DFT results

ScIn₂Fe₃O₉ (Cmc2₁) was studied in PBE+U, where its magnetic moment per atom equals 0.00 μB per atom.
RbYOTe (Pmm2) (-2.25% biaxial strain in the (001) plane, other dimensions held) was studied in HSE06 hybrid DFT, where its calculated energy band gap equals 0.87 eV.